formula, space group, case, functional, remark, result
the gas-phase dissociation BMe2(CH2SiMe3)⁺ → BMe(CH2SiMe3)⁺ + CH3, -, -, ωB97M-V//ωB97X-D3(BJ), not checked against measurements, ΔE of dissociation at 0 K 0.81 eV
monoclinic HfO2, P21/c, "W on Hf's site next to a vacancy of O, charge 0, spin 1, on the O site with 4 Hf at a mean 2.20 Å, about C1 symmetry, nucleus: Hf with 6 O at 2.01 to 2.27 Å, 3.32 Å from the atom with the most spin", HSE06, hardly checked against measurements for such a metal; the isotropic part lacks core polarization, isotropic hyperfine coupling constant of ¹⁷⁷Hf -9.91 MHz; axial part (A∥ − A_iso)/2 of the ¹⁷⁷Hf hyperfine tensor -0.83 MHz